First-principles data

DFT-PBEsol run on perovskite strontium stannate in Pnma, point defect Ca_Sr, 1 of 8 replaced finished: ΔE_sub = 0.1 eV
DFT-r2SCAN run on WMn2Si (tungsten manganese silicide) in Fm-3m finished: lattice parameter a = 5.749 Å
DFT-r2SCAN run on VWAl in P3m1, (11-20) surface, 6.5 Å film finished: ⟨dNN⟩ = 2.564 Å, geometric slab thickness excluding atomic radii = 4.397 Å, shortest nearest-neighbor distance = 2.493 Å
PET-OMat-S (machine-learned potential) run on B6N5P in Pmm2, neutral B vacancy (site 4 of 4), 48-atom cell, from the pure elements finished: formation energy = -0.6 eV
HSE12+SOC run on Li-Mg-Rh-Zn compound LiMgRh2Zn2 in P1 finished: theoretical band gap = 0.0 eV
DFT-HSE06 run on Ti-Co-Al compound Ti3Co2Al3 in P-62m, point defect V_Ti^{0}, cell size N_atoms = 24 finished: electronic DOS in a window of about ±0.4 eV centered on the Fermi energy = 0.452 states/eV per atom
HISS run on BaNpP2O8 in C2/c, point defect V_O^{0} (site 3 of 4), cell size N_atoms = 48 finished: theoretical largest gap near EF = 3.611 eV, theoretical gap between the highest occupied and lowest unoccupied levels = 3.611 eV, total spin magnetic moment of the cell = 12 μ_B, maximum local spin moment = 2.674 μ_B
HSEsol run on ordered PbS0.4Se0.2Te0.4 in Imm2, (010) face, slab thickness = 6.2 Å finished: E_vac − E_CBM = 3.0 eV
BEEF-vdW run on InSbTe3 in Pnma, sheet, layer number N = 1 finished: E_vac − E_CBM = 4.4 eV
HISS run on Ca-Mg-Ga-Al compound CaMgGa2Al, (100) film, about 11 Å thick, with germanium in place of the outermost aluminum finished: work function Φ = 3.8 eV
DFT-HSE06 run on ScInS3 (scandium indium sulfide), sheet finished: ionization potential = 7.1 eV
vdW-DF2 run on Sc3TaNb2C6 (scandium tantalum niobium carbide) in C2/m, (010) face, slab thickness = 9.5 Å finished: work function Φ = 3.9 eV
DFT-PBEsol run on Mg-Pt-In compound MgPtIn in F-43m finished: electronic DOS in a window of about ±0.2 eV centered on the Fermi energy = 0.446 states/eV per atom, ⟨vF⟩ = 8.919 10⁵ m/s, shear modulus (VRH average) = 23.95 GPa, Hill Young's modulus EH = 66.15 GPa, single-crystal elastic constant C11 = 127.1 GPa, single-crystal elastic constant C12 = 75.42 GPa
DFT-r2SCAN run on PdPt11Te6 in P1, close pair finished: shortest Pd–Pd distance = 2.718 Å
DFT-r2SCAN run on ordered Pb2CdSe1.5Te1.5 in Cm, point defect Ga_Pb (site 2 of 4), 1 of 12 replaced finished: ΔE_sub = 0.9 eV
DFT-HSE06 run on Ba2SrPbSe4 (barium strontium lead selenide) in P2/m finished: theoretical largest gap near EF = 2.878 eV, theoretical gap between the highest occupied and lowest unoccupied levels = 2.878 eV